Calculated properties

trimethyl(pyrrolidino)silane adsorbed on bare W(110), intact molecule, surface coverage 0.88 nm^-2 by r2SCAN+rVV10 => net Bader charge on the adsorbate -0.09 e, work function change on adsorption -1.59 eV